Computed values

Calculations on a 2D slab of PtSSe [Cm, No. 8] (2 ML) with HISS+SOC yield a calculated band gap of 1.6 eV.

Calculations on substitutional Ta on the Zr site (TaZr) in GeO5SrZr [C2/c, No. 15] (1/4 substitution) with DFT (r2SCAN) yield a lattice constant a of 6.978 Å, a lattice constant b of 9.369 Å, a lattice constant c of 7.520 Å, a mean distance from the doped site to its 6 nearest neighbours of 2.023 Å and a change in volume per atom of -0.556 %.

Calculations on Cr3Rh5 [Amm2] with optB86b-vdW (remark: doubtful: the run may have ended in a false, metastable or unconverged electronic or spin state) yield a largest spin moment on one atom of 0.000 μB.

Calculations on Co2CuNb2 [P4/mbm, No. 127] with PET-OMat-S (machine-learned potential) yield a shear modulus (Hill average) of 58.25 GPa, a Young's modulus (Hill average) of 158.2 GPa, an elastic constant C11 of 235.4 GPa, an elastic constant C12 of 132.6 GPa, an elastic constant C13 of 179.4 GPa and an elastic constant C33 of 242.6 GPa.